Calculated properties

HSE06 run on thallium(III) fluoride (TlF3) (R-3c) finished: computed minimum vertical gap between the valence and conduction bands = 3.59 eV
r2SCAN+rVV10 run on K3SbS2F4 (P1) finished: D_calc = 2.94 g/cm^3, cohesive energy = 3.68 eV/atom
r2SCAN run on La2Lu4O9 (C2/m) finished: mean atomic volume = 14.2 A^3/atom
r2SCAN run on A15 Mo3Sn (Pm-3n) finished: magnetic moment = 0.00 μ_B/atom
r2SCAN+rVV10 run on thulium(III) telluride (Tm2Te3) (R-3m), non-spin-polarized (remark: 4f levels left out) finished: computed minimum vertical gap between the valence and conduction bands = 1.97 eV
r2SCAN run on Ni4Mn2MgLi (P4/mmm) finished: mean atomic volume = 12.1 A^3/atom
PBE run on MgSmCsTe3 (Cmcm) finished: mean atomic volume = 40.1 A^3/atom
PBEsol+U+V run on Fe3CuO6 (Pc), element: Fe finished: average Hubbard interaction ⟨U⟩ by the linear-response (LR) method = 6.43 eV, average metal–ligand intersite Hubbard V from linear response = 1.18 eV, PBEsol+U+V d-orbital weight at the VBM = 17 %
r2SCAN run on CoLi5N2 (P6/mmm) finished: heat of formation = -0.41 eV/atom
r2SCAN+U run on BeMnAl2O6 (P-1) finished: computed minimum vertical gap between the valence and conduction bands = 2.02 eV
r2SCAN run on ScPS (P4/nmm) finished: heat of formation = -1.55 eV/atom
r2SCAN run on Ni2Mg15 (I4/mmm) finished: computed band-gap energy = 0.00 eV
r2SCAN run on TcCsH8 (R3m) finished: magnetic moment = 0.00 μ_B/atom
r2SCAN run on FeMg2RaH8 (P-3m1) finished: magnetic moment = 0.00 μ_B/atom
r2SCAN+U fit to orders run on LiMn2P2O8 (P1), transition: Curie finished: Weiss temperature θ from a fit to spin-configuration energies = 60 K
r2SCAN run on Pd2YSb (Fm-3m) finished: D_calc = 9.05 g/cm^3, decomposition energy (negative if stable) = 118 meV per atom, cohesive energy = 4.61 eV/atom, DOS(EF) = 0.29 per eV per atom
r2SCAN run on RuNaO3 (R-3) finished: largest site-resolved magnetic moment = 1.40 Bohr magnetons, saturation magnetisation μ_0M_s = 0.00 T, ferromagnetic stabilization energy relative to the lowest competing magnetic order = -207 meV per magnetic atom
r2SCAN run on W2NiBe2Si (Cmcm) finished: magnetic moment = 0.00 μ_B/atom
r2SCAN+U run on Mn3O2F2 (C2) finished: largest site-resolved magnetic moment = 4.07 Bohr magnetons, saturation magnetisation μ_0M_s = 0.00 T, ferromagnetic stabilization energy relative to the lowest competing magnetic order = -118.7 meV per magnetic atom
r2SCAN run on CuTi2Si (Cmcm) finished: computed band-gap energy = 0.00 eV
PBE run on Au5Rb2Cs3 (C2/m) finished: heat of formation = -0.25 eV/atom
HSE06 run on Be5MgSiC4 (R3m) finished: computed minimum vertical gap between the valence and conduction bands = 1.99 eV
r2SCAN run on Ta2RuS4 (Pnnm) finished: heat of formation = -1.02 eV/atom
r2SCAN+rVV10 run on DyAlB2O6 (C2) finished: mean atomic volume = 10.2 A^3/atom